A Ca vacancy in Ca2SrSe3 in P-3m1 was studied in r2SCAN+rVV10 with HSE06 band edges, where its emission width at 300 K (electron capture at charge -1) equals 0.36 eV.
A Be-on-B substitution in Sr2B5O9(OH)·H2O in P1 (site 1a: 0.35 0.16 0.42) was studied in r2SCAN with HSE06 band edges (remark: further charges may be stable), where its emission width at 300 K (electron capture at charge 0) equals 0.89 eV.
Within r2SCAN with HSE06 band edges, a N-on-O substitution in rhombohedral BiBa2SbO6 is found to have an emission width at 300 K (electron capture at charge 0) of 0.48 eV.
Within r2SCAN with HSE06 band edges, Al on Zn's site in β-Zn2P2O7 in C2/m (remark: further charges may be stable) is found to have an emission width at 300 K (hole capture at charge 0) of 0.84 eV.